Si(100)-(2×1):H with one H bonded to each Si of every dimer, band of the Si-H stretch of SiH bonded to three Si (one mode per cell) at the reacting site before the step Si-H* + BCl3 → Si-BCl2* + HCl, 1.2 nm² per periodic cell by PBEsol -> harmonic vibrational wavenumber ν̃ 2095 1/cm